First-principles data

PuNaTeSe (R3m, no. 160) by r²SCAN+rVV10 -> sodium electric field gradient (Vzz) -0.053 ×10²¹ V/m², Na quadrupolar asymmetry parameter ηQ 0.33, magnitude of the Na quadrupole coupling constant 0.132 MHz, highest Na NQR frequency 0.067 MHz, tellurium electric field gradient (Vzz) 3.02 ×10²¹ V/m², Te quadrupolar asymmetry parameter ηQ 0.64